| Crystal | System | Theory | Remark | Initial-state In 1s binding-energy shift (relative to its element's mean in the defect-free film) [eV] | Initial-state In 1s binding-energy shift (relative to the same atom without the defect) [eV] |
|---|---|---|---|---|---|
| glassy InGaZnO4 | In atom (bonded to 6 O; 3.89 Å from the defect) at an O vacancy holding two H (charge 0; as two H on metals; the missing O was bonded to 1 In and 2 Ga; nearest metals Ga at 2.0 Å, Ga at 2.0 Å, In at 2.4 Å, Zn at 2.9 Å and Zn at 3.0 Å) | r2SCAN | not checked against measurements; a learned potential made the glass; with the core hole its sign may differ | -0.34 | 0.24 |